SrMgHg10Se4S8 [P1, #1], NSP calculation / r²SCAN+rVV10 / theoretical least direct gap 0.65 eV
Rb3As2Br9 [P-3m1] / hybrid DFT (HSE06) / theoretical least direct gap 2.44 eV